Calculated properties

CaAg4In8 in I4/mmm; r²SCAN; number of 4d electrons per silver atom in filled states 9.8; E$_F$-referenced center of mass of the occupied Ag 4d partial DOS -5.49 eV; number of 5s electrons per indium atom in filled states 1.2; E$_F$-referenced center of mass of the occupied In 5s partial DOS -5.49 eV; number of 5p electrons per indium atom in filled states 2.2; E$_F$-referenced center of mass of the occupied In 5p partial DOS -3.52 eV
Br2 F4 K1 Sb1 in P4$_2$/m; r²SCAN; number of 3p electrons per potassium atom in filled states 6.0; DOS-weighted average of E − E$_{VBM}$ over occupied K 3p states -10.91 eV; number of 5s electrons per antimony atom in filled states 0.9; DOS-weighted average of E − E$_{VBM}$ over occupied Sb 5s states -8.55 eV; number of 5p electrons per antimony atom in filled states 1.1; DOS-weighted average of E − E$_{VBM}$ over occupied Sb 5p states -4.61 eV
Ce1 Cs2 Cu3 F12 in R$\bar{3}$m; r2SCAN+U; number of 3d electrons per copper atom in filled states 9.1; DOS-weighted average of E − E$_{VBM}$ over occupied Cu 3d states -2.55 eV; number of 2p electrons per fluorine atom in filled states 5.6; DOS-weighted average of E − E$_{VBM}$ over occupied F 2p states -2.77 eV
In2 O6 V1 Zn1 in P1; r2SCAN+U; number of 3d electrons per zinc atom in filled states 9.9; DOS-weighted average of E − E$_{VBM}$ over occupied Zn 3d states -5.43 eV; number of 5s electrons per indium atom in filled states 0.5; DOS-weighted average of E − E$_{VBM}$ over occupied In 5s states -6.03 eV; number of 5p electrons per indium atom in filled states 0.7; DOS-weighted average of E − E$_{VBM}$ over occupied In 5p states -4.54 eV
Ba3 Li4 N6 Si2 in C2/m; r²SCAN; number of 5p electrons per barium atom in filled states 5.9; DOS-weighted average of E − E$_{VBM}$ over occupied Ba 5p states -12.42 eV; number of 3p electrons per silicon atom in filled states 1.2; DOS-weighted average of E − E$_{VBM}$ over occupied Si 3p states -3.68 eV; number of 2p electrons per nitrogen atom in filled states 4.7; DOS-weighted average of E − E$_{VBM}$ over occupied N 2p states -1.98 eV
Ag1 Ca5 in Pnma; r²SCAN; number of 4d electrons per silver atom in filled states 9.9; E$_F$-referenced center of mass of the occupied Ag 4d partial DOS -5.18 eV
Ag1 La1 O1 S1 in P4/nmm; r²SCAN; number of 4d electrons per silver atom in filled states 9.8; DOS-weighted average of E − E$_{VBM}$ over occupied Ag 4d states -3.59 eV; number of 5d electrons per lanthanum atom in filled states 1.2; DOS-weighted average of E − E$_{VBM}$ over occupied La 5d states -3.09 eV; number of 4f electrons per lanthanum atom in filled states 0.2; DOS-weighted average of E − E$_{VBM}$ over occupied La 4f states -2.21 eV
In1 La1 Y2 in Imm2; r²SCAN; number of 5d electrons per lanthanum atom in filled states 2.4; E$_F$-referenced center of mass of the occupied La 5d partial DOS -1.17 eV; number of 4f electrons per lanthanum atom in filled states 0.1; E$_F$-referenced center of mass of the occupied La 4f partial DOS -0.70 eV; number of 4d electrons per yttrium atom in filled states 1.9; E$_F$-referenced center of mass of the occupied Y 4d partial DOS -1.14 eV
Rb4AgNp3O12 in Im-3m; r2SCAN+U; number of 5f electrons per neptunium atom in filled states 3.6; E$_F$-referenced center of mass of the occupied Np 5f partial DOS -1.75 eV; number of 2p electrons per oxygen atom in filled states 4.6; E$_F$-referenced center of mass of the occupied O 2p partial DOS -2.37 eV
HfIn in P2/m; r²SCAN; number of 5d electrons per hafnium atom in filled states 3.1; E$_F$-referenced center of mass of the occupied Hf 5d partial DOS -1.76 eV; number of 5s electrons per indium atom in filled states 1.0; E$_F$-referenced center of mass of the occupied In 5s partial DOS -6.38 eV; number of 5p electrons per indium atom in filled states 2.2; E$_F$-referenced center of mass of the occupied In 5p partial DOS -3.22 eV
Re24 Sc5 in I$\bar{4}$3m; r²SCAN; number of 3d electrons per scandium atom in filled states 1.9; E$_F$-referenced center of mass of the occupied Sc 3d partial DOS -2.33 eV; number of 5d electrons per rhenium atom in filled states 5.9; E$_F$-referenced center of mass of the occupied Re 5d partial DOS -3.18 eV
kyanite (Al2SiO5) in P-1; r²SCAN; number of 3p electrons per aluminum atom in filled states 0.7; DOS-weighted average of E − E$_{VBM}$ over occupied Al 3p states -4.10 eV; number of 3p electrons per silicon atom in filled states 0.9; DOS-weighted average of E − E$_{VBM}$ over occupied Si 3p states -4.66 eV; number of 2p electrons per oxygen atom in filled states 5.2; DOS-weighted average of E − E$_{VBM}$ over occupied O 2p states -2.84 eV
CaIrZnSn in Cmc21; r²SCAN; number of 5d electrons per iridium atom in filled states 8.5; E$_F$-referenced center of mass of the occupied Ir 5d partial DOS -2.36 eV; number of 3d electrons per zinc atom in filled states 10; E$_F$-referenced center of mass of the occupied Zn 3d partial DOS -7.19 eV; number of 5s electrons per tin atom in filled states 1.6; E$_F$-referenced center of mass of the occupied Sn 5s partial DOS -7.80 eV
C$_{18}$H$_{17}$NO$_3$S in P$\bar{1}$; r2SCAN+rVV10; number of 2p electrons per carbon atom in filled states 2.7; DOS-weighted average of E − E$_{VBM}$ over occupied C 2p states -5.49 eV; number of 1s electrons per hydrogen atom in filled states 0.6; DOS-weighted average of E − E$_{VBM}$ over occupied H 1s states -6.09 eV; number of 2p electrons per oxygen atom in filled states 4.3; DOS-weighted average of E − E$_{VBM}$ over occupied O 2p states -4.58 eV
Co6 Fe1 Ni1 in Amm2; r²SCAN; number of 3d electrons per iron atom in filled states 6.7; E$_F$-referenced center of mass of the occupied Fe 3d partial DOS -3.00 eV; number of 3d electrons per cobalt atom in filled states 7.8; E$_F$-referenced center of mass of the occupied Co 3d partial DOS -2.73 eV; number of 3d electrons per nickel atom in filled states 8.8; E$_F$-referenced center of mass of the occupied Ni 3d partial DOS -2.31 eV
Ta5 W4 in I4/mmm; r²SCAN; number of 5d electrons per tantalum atom in filled states 4.0; E$_F$-referenced center of mass of the occupied Ta 5d partial DOS -2.04 eV; number of 5d electrons per tungsten atom in filled states 5.0; E$_F$-referenced center of mass of the occupied W 5d partial DOS -2.16 eV
Ge2 Ru1 Zr1 in Pbam; r²SCAN; number of 4p electrons per germanium atom in filled states 2.7; E$_F$-referenced center of mass of the occupied Ge 4p partial DOS -3.81 eV
Ag1 Al4 Ga2 La1 in P4/mmm; r²SCAN; number of 4s electrons per gallium atom in filled states 1.0; E$_F$-referenced center of mass of the occupied Ga 4s partial DOS -7.56 eV; number of 4p electrons per gallium atom in filled states 2.4; E$_F$-referenced center of mass of the occupied Ga 4p partial DOS -3.47 eV; number of 3p electrons per aluminum atom in filled states 2.1; E$_F$-referenced center of mass of the occupied Al 3p partial DOS -3.91 eV
PdAlO2 in R-3m; r²SCAN; number of 4d electrons per palladium atom in filled states 8.9; E$_F$-referenced center of mass of the occupied Pd 4d partial DOS -2.59 eV; number of 3p electrons per aluminum atom in filled states 0.7; E$_F$-referenced center of mass of the occupied Al 3p partial DOS -6.15 eV; number of 2p electrons per oxygen atom in filled states 5.1; E$_F$-referenced center of mass of the occupied O 2p partial DOS -5.29 eV
Cu3 Hf2 Pd1 in P4mm; r²SCAN; number of 5d electrons per hafnium atom in filled states 3.2; E$_F$-referenced center of mass of the occupied Hf 5d partial DOS -2.82 eV; number of 4d electrons per palladium atom in filled states 9.2; E$_F$-referenced center of mass of the occupied Pd 4d partial DOS -3.89 eV; number of 3d electrons per copper atom in filled states 9.6; E$_F$-referenced center of mass of the occupied Cu 3d partial DOS -3.63 eV
EuCuSn2 in Cmcm; r²SCAN; number of 5d electrons per europium atom in filled states 1.7; E$_F$-referenced center of mass of the occupied Eu 5d partial DOS -2.90 eV; number of 4f electrons per europium atom in filled states 6.9; E$_F$-referenced center of mass of the occupied Eu 4f partial DOS -0.34 eV; number of 3d electrons per copper atom in filled states 9.7; E$_F$-referenced center of mass of the occupied Cu 3d partial DOS -3.45 eV
KTi2Cl6 in C2/m; r2SCAN+U+rVV10; number of 3p electrons per potassium atom in filled states 6.0; DOS-weighted average of E − E$_{VBM}$ over occupied K 3p states -13.78 eV; number of 3d electrons per titanium atom in filled states 2.5; DOS-weighted average of E − E$_{VBM}$ over occupied Ti 3d states -2.42 eV; number of 3p electrons per chlorine atom in filled states 5.5; DOS-weighted average of E − E$_{VBM}$ over occupied Cl 3p states -4.18 eV
F4 H2 K1 Tl1 in I422; r²SCAN; number of 1s electrons per hydrogen atom in filled states 0.3; DOS-weighted average of E − E$_{VBM}$ over occupied H 1s states -6.91 eV; number of 2p electrons per fluorine atom in filled states 5.6; DOS-weighted average of E − E$_{VBM}$ over occupied F 2p states -3.29 eV
Ba2 Ga2 Mg1 P4 in C2/m; r²SCAN; number of 5p electrons per barium atom in filled states 6.0; DOS-weighted average of E − E$_{VBM}$ over occupied Ba 5p states -13.68 eV; number of 4s electrons per gallium atom in filled states 1.0; DOS-weighted average of E − E$_{VBM}$ over occupied Ga 4s states -7.58 eV; number of 4p electrons per gallium atom in filled states 2.0; number of 3p electrons per phosphorus atom in filled states 4.4
C16H20FeN14S2 in P-1; r2SCAN+rVV10; number of 1s electrons per hydrogen atom in filled states 0.6; DOS-weighted average of E − E$_{VBM}$ over occupied H 1s states -7.31 eV; number of 3p electrons per sulfur atom in filled states 4.4; DOS-weighted average of E − E$_{VBM}$ over occupied S 3p states -2.71 eV
Ce2 Co12 P7 in P$\bar{6}$; r²SCAN; number of 3p electrons per phosphorus atom in filled states 3.6; E$_F$-referenced center of mass of the occupied P 3p partial DOS -5.32 eV
Ra$_2$BiCmO$_6$ in C2/m; r²SCAN; number of electrons in occupied 5f states per curium atom 7.1; mean energy of filled Cm 5f states referenced to the top of the valence band -1.17 eV; number of 2p electrons per oxygen atom in filled states 5.1; DOS-weighted average of E − E$_{VBM}$ over occupied O 2p states -2.71 eV
In1 Nb1 Ni1 Rh1 in F$\bar{4}$3m; r²SCAN; number of 4d electrons per niobium atom in filled states 4.2; E$_F$-referenced center of mass of the occupied Nb 4d partial DOS -2.92 eV; number of 3d electrons per nickel atom in filled states 8.8; E$_F$-referenced center of mass of the occupied Ni 3d partial DOS -2.09 eV; number of 4d electrons per rhodium atom in filled states 8.3; E$_F$-referenced center of mass of the occupied Rh 4d partial DOS -3.11 eV
Hf1 Li1 Rb1 Se3 in P2$_1$/m; r2SCAN+rVV10; number of 4p electrons per rubidium atom in filled states 6.0; DOS-weighted average of E − E$_{VBM}$ over occupied Rb 4p states -10.65 eV; number of 5d electrons per hafnium atom in filled states 2.6; number of 4p electrons per selenium atom in filled states 4.9; DOS-weighted average of E − E$_{VBM}$ over occupied Se 4p states -1.97 eV
Ag1 Al3 Y2 in Fmmm; r²SCAN; number of 4d electrons per yttrium atom in filled states 2.2; E$_F$-referenced center of mass of the occupied Y 4d partial DOS -1.98 eV; number of 4d electrons per silver atom in filled states 9.7; E$_F$-referenced center of mass of the occupied Ag 4d partial DOS -5.36 eV; number of 3p electrons per aluminum atom in filled states 2.4; E$_F$-referenced center of mass of the occupied Al 3p partial DOS -2.41 eV
Bi3 Ca5 F1 in I4/mcm; r2SCAN+rVV10; number of 6s electrons per bismuth atom in filled states 1.8; DOS-weighted average of E − E$_{VBM}$ over occupied Bi 6s states -10.58 eV; number of 6p electrons per bismuth atom in filled states 4.9; DOS-weighted average of E − E$_{VBM}$ over occupied Bi 6p states -2.05 eV; number of 2p electrons per fluorine atom in filled states 5.8; DOS-weighted average of E − E$_{VBM}$ over occupied F 2p states -8.11 eV
Ag1 In3 Pt4 Sr2 in P$\bar{4}$m2; r²SCAN; number of 5p electrons per indium atom in filled states 2.3; E$_F$-referenced center of mass of the occupied In 5p partial DOS -3.05 eV